Within r2SCAN, orthorhombic trisodium phosphate (Na₃PO₄) (space group Pnma) is found to have a density ρ of 2.48 g/cm3, an E_hull (compound itself excluded from the hull) of 15 meV atom⁻¹ and an E_coh per atom of 4.60 eV/atom. In experiments on Na3PO4 (P-421c), the cohesive energy is 3550.7 kJ/mol (enthalpy of atomisation at 298 K). trigonal rubidium lutetium double phosphate (Rb₃Lu(PO₄)₂) (space group P-3) was studied in r2SCAN, where its density ρ equals 4.66 g/cm3, its E_hull (compound itself excluded from the hull) equals -42 meV atom⁻¹ and its E_coh per atom equals 5.36 eV/atom. Within r2SCAN, tetragonal GaCuSc₂ (space group P4/mmm) is found to have a density ρ of 5.19 g/cm3, an E_hull (compound itself excluded from the hull) of 20 meV atom⁻¹, an E_coh per atom of 4.18 eV/atom and a total density of states (TDOS) at EF of 0.58 per eV per atom. Na2CaPt (space group Cmcm) was studied in r2SCAN, where its density ρ equals 3.88 g/cm3, its E_hull (compound itself excluded from the hull) equals 59 meV atom⁻¹, its E_coh per atom equals 2.91 eV/atom and its total density of states (TDOS) at EF equals 0.34 per eV per atom. orthorhombic Hg₄Sr (space group Imma) was studied in r2SCAN, where its density ρ equals 11.00 g/cm3, its E_hull (compound itself excluded from the hull) equals 2 meV atom⁻¹, its E_coh per atom equals 1.11 eV/atom and its total density of states (TDOS) at EF equals 0.43 per eV per atom. Within r2SCAN, Ba2In3Ga5 (space group P-4m2) is found to have a density ρ of 6.41 g/cm3, an E_hull (compound itself excluded from the hull) of 10 meV atom⁻¹, an E_coh per atom of 3.05 eV/atom and a total density of states (TDOS) at EF of 0.22 per eV per atom. Within r2SCAN, orthorhombic dilithium hydrogen phosphate (Li₂HPO₄) (space group Pnma) is found to have a density ρ of 2.27 g/cm3, an E_hull (compound itself excluded from the hull) of 33 meV atom⁻¹ and an E_coh per atom of 4.77 eV/atom. Within r2SCAN, BaCo2In6Ga3 (space group P6/mmm) is found to have a density ρ of 7.59 g/cm3, an E_hull (compound itself excluded from the hull) of 15 meV atom⁻¹, an E_coh per atom of 3.15 eV/atom and a total density of states (TDOS) at EF of 0.18 per eV per atom. Within r2SCAN, monoclinic Ag₂TmSbS₄ (space group P2) is found to have a density ρ of 5.97 g/cm3 and an E_hull (compound itself excluded from the hull) of 43 meV atom⁻¹. Within r2SCAN, hexagonal AlZrPt₂ (space group P6₃/mmc) is found to have a density ρ of 12.30 g/cm3, an E_coh per atom of 6.40 eV/atom and a total density of states (TDOS) at EF of 0.57 per eV per atom. Within r2SCAN+rVV10, tetragonal BiSc₂Sb (space group P4/mmm) is found to have a density ρ of 6.73 g/cm3, an E_hull (compound itself excluded from the hull) of 12 meV atom⁻¹, an E_coh per atom of 4.43 eV/atom and a total density of states (TDOS) at EF of 0.16 per eV per atom. Au5Cd (space group C2/m) was studied in r2SCAN, where its density ρ equals 16.99 g/cm3, its E_hull (compound itself excluded from the hull) equals 2 meV atom⁻¹, its E_coh per atom equals 3.13 eV/atom and its total density of states (TDOS) at EF equals 0.27 per eV per atom. Rb4SrCd4O7 (space group C2/c) was studied in r2SCAN, where its density ρ equals 5.30 g/cm3, its E_hull (compound itself excluded from the hull) equals 22 meV atom⁻¹ and its E_coh per atom equals 3.26 eV/atom. Within r2SCAN+rVV10, CsSeCN (space group Pnma) is found to have a density ρ of 3.66 g/cm3, an E_hull (compound itself excluded from the hull) of 125 meV atom⁻¹ and an E_coh per atom of 4.47 eV/atom. Within r2SCAN, orthorhombic Ni₂Y₃Ge₃ (space group Cmcm) is found to have a density ρ of 6.58 g/cm3, an E_hull (compound itself excluded from the hull) of -8 meV atom⁻¹, an E_coh per atom of 5.04 eV/atom and a total density of states (TDOS) at EF of 0.30 per eV per atom. hexagonal PbYb₂ (space group P6₃/mmc) was studied in r2SCAN, where its density ρ equals 10.53 g/cm3, its E_hull (compound itself excluded from the hull) equals -47 meV atom⁻¹, its E_coh per atom equals 2.93 eV/atom and its total density of states (TDOS) at EF equals 0.58 per eV per atom. Within r2SCAN+rVV10, trigonal MgCuCsTe₂ (space group P3m1) is found to have a density ρ of 4.88 g/cm3, an E_hull (compound itself excluded from the hull) of 87 meV atom⁻¹ and an E_coh per atom of 3.17 eV/atom. Cu2SnS2 (space group P-3m1) was studied in r2SCAN, where its density ρ equals 5.68 g/cm3, its E_hull (compound itself excluded from the hull) equals 126 meV atom⁻¹ and its E_coh per atom equals 3.63 eV/atom. Within r2SCAN+rVV10, monoclinic Y₃C₃SCl (space group C2/m) is found to have a density ρ of 4.30 g/cm3, an E_hull (compound itself excluded from the hull) of 9 meV atom⁻¹, an E_coh per atom of 6.43 eV/atom and a total density of states (TDOS) at EF of 0.24 per eV per atom. Within r2SCAN, La5ScTl2 (space group P4/mmm) is found to have a density ρ of 7.65 g/cm3, an E_coh per atom of 3.75 eV/atom and a total density of states (TDOS) at EF of 1.235 per eV per atom. Within r2SCAN, tetragonal BeLi₂Cl₄ (space group I-42m) is found to have a density ρ of 1.80 g/cm3 and an E_hull (compound itself excluded from the hull) of 7 meV atom⁻¹. Within r2SCAN+rVV10, YSeS (space group P4/nmm) is found to have a density ρ of 5.24 g/cm3, an E_hull (compound itself excluded from the hull) of 43 meV atom⁻¹, an E_coh per atom of 5.30 eV/atom and a total density of states (TDOS) at EF of 0.14 per eV per atom. tetragonal CoLaGeSi₂ (space group I4mm) was studied in r2SCAN, where its density ρ equals 6.26 g/cm3, its E_hull (compound itself excluded from the hull) equals 44 meV atom⁻¹, its E_coh per atom equals 4.98 eV/atom and its total density of states (TDOS) at EF equals 0.36 per eV per atom. Within r2SCAN+rVV10, TlAl2AsSe6 (space group P1) is found to have a density ρ of 5.01 g/cm3, an E_hull (compound itself excluded from the hull) of 45 meV atom⁻¹ and an E_coh per atom of 3.50 eV/atom. hexagonal Pb₃PtPd₂Lu₃ (space group P-62m) was studied in r2SCAN, where its density ρ equals 13.13 g/cm3, its E_hull (compound itself excluded from the hull) equals 35 meV atom⁻¹, its E_coh per atom equals 4.69 eV/atom and its total density of states (TDOS) at EF equals 0.37 per eV per atom. HfCoH3 (space group Cmcm) was studied in r2SCAN, where its density ρ equals 10.36 g/cm3, its E_hull (compound itself excluded from the hull) equals -79 meV atom⁻¹, its E_coh per atom equals 4.02 eV/atom and its total density of states (TDOS) at EF equals 0.29 per eV per atom. Within r2SCAN, SrPbS2 (space group R-3m) is found to have a density ρ of 5.46 g/cm3, an E_hull (compound itself excluded from the hull) of 24 meV atom⁻¹ and an E_coh per atom of 4.18 eV/atom. cubic ScCuTe₂ (space group Fd-3m) was studied in HSE06, where its density ρ equals 5.34 g/cm3. Within r2SCAN, tetragonal bismuth niobate (BiNbO₄) (space group I-4m2) is found to have a density ρ of 6.43 g/cm3 and an E_coh per atom of 5.48 eV/atom. Measurements on BiNbO4 (phase not stated) find a density of 7.297 g/cm³ (from XRD lattice parameters). Within r2SCAN+rVV10, Li2ThCl6 (space group C2/m) is found to have a density ρ of 3.43 g/cm3, an E_hull (compound itself excluded from the hull) of 56 meV atom⁻¹ and an E_coh per atom of 4.27 eV/atom. Within r2SCAN+rVV10, rhombohedral ordered Cs₀.₅K₀.₅SnF₃ (space group R3) is found to have a density ρ of 4.18 g/cm3 and an E_coh per atom of 4.09 eV/atom. Within r2SCAN, tetragonal AgMg₉Si₅ (space group I-4) is found to have a density ρ of 2.47 g/cm3, an E_hull (compound itself excluded from the hull) of 50 meV atom⁻¹, an E_coh per atom of 2.91 eV/atom and a total density of states (TDOS) at EF of 0.25 per eV per atom.